Simulation summary

Si₄Ge₃C in P4̄3m by GFN1-xTB (tight binding) => volume 19 Å³/atom
Mg₂STe in Cm, bismuth at the tellurium position, biaxially strained by +2.4% in the ordered crystal's own (112̄0) plane, 1 out of 8 by DFT-PBE => net μ_spin per cell 0.997 μB, largest single-site spin moment (m_max) 0.294 μB
(112̄0)-oriented wurtzite AlP surface in P6₃mc, film thickness 11.7 Å by DFT-HSE06 => IP 6.3 eV
W3MoSi8 in Pmmm, neutral Si vacancy (next to 2 Mo, 5 Si and 3 W), 24-atom cell, from the pure elements by DFT-PBE => ΔEf 2.7 eV
Cs₂RbAgF₆ in Fm3̄m, neutral missing silver atom, 40-atom supercell, referenced to the pure elements by DFT-r2SCAN (remark: doubtful: it includes the strain energy of another functional's geometry) => ΔEf 5.8 eV
MgCdI₄ in C2/m, two-dimensional (2D) nanosheet, thickness of 4 layers by PBE+D3(BJ) => cleaving energy 0.2 J/m2
Fe₃Pt, (111) surface slab, around 11 Å in thickness by DFT-PBEsol => density of states N(E) averaged over approximately EF ± 0.2 eV 1.240 states/eV per atom, degree of spin polarisation around EF -51.56 %, largest single-site spin moment (m_max) 2.801 μB
(112̄0)-oriented GaAlP₂ surface in P3m1, film thickness 9.7 Å by HSE06@PBE => IP 6.1 eV
(100)-oriented MgTaNbO₆ surface in P4̄2₁m, film thickness 9.5 Å by WC => IP 7.8 eV
(110)-oriented CrFeNiCu surface in P4mm, film thickness 5.2 Å by DFT-PBEsol (remark: doubtful) => E_surf 2.4 J/m2
Au₂PTe₃I₂ in Pm by DFT (LDA) => density of states N(E) averaged over approximately EF ± 0.4 eV 0.349 states/eV per atom
(110)-oriented Li₂GaPTe surface in P4/mmm, film thickness 10.1 Å by DFT-PBE (remark: doubtful: it includes the strain energy of another functional's geometry) => E_surf 0.2 J/m2